DFT results

We ran r2SCAN on Lu₅IrSb₃ (space group P6₃/mcm, No. 193) (remark: the magnetic order is undecided) and found that its largest atomic moment is 0.16 μB, its magnetisation is 0.00 T, its size of the spin polarisation at Fermi level is 0.0 % and its lead of parallel spins over the best other order is -2 meV per magnetic atom.
We ran r2SCAN on Y₄NiPt₃ (space group Pm, No. 6) and found that its calculated band gap is 0.00 eV.